DFT-r2SCAN run on Bi₄O₄Se₃ [Cm, no. 8] finished: electronic dielectric permittivity εel (r2SCAN meta-GGA) = 11.48